First-principles data

Q: What does r2SCAN give for Ga2MnY (Cmcm)?
A: The density of states at the Fermi level is 0.49 per eV per atom.